First-principles data

[MACE-MPA-0 (machine-learned potential)] rhombohedral YLaSbTe (R3m), bismuth at the antimony position, 1 in 7: ΔE_sub = 0.57 eV
[hybrid DFT (HSE06)] hexagonal Al6Zn2Fe (P-62m) (remark: doubtful: it includes the strain energy of another functional's geometry): ΔEf = 0.05 eV per atom
[DFT (PBEsol)] rhombohedral Fe2O3 (R-3c), nickel at the iron position, 1 in 16 (remark: doubtful): density of states within about 0.4 eV of the Fermi energy = 0.729 states/eV per atom, spin polarization near the Fermi level = -76.91 %, total spin magnetic moment of the cell = 14 μB, largest atomic spin magnetic moment = 0.982 μB
[DFT (PBEsol)] MnRhTe (F-43m), (110) surface, 6.4 Å film: total magnetic moment per atom = 1.33 μB/atom